According to DFT (PBEsol), LuTeCl (P4/nmm) has an electron effective mass m* of 0.35 mₑ.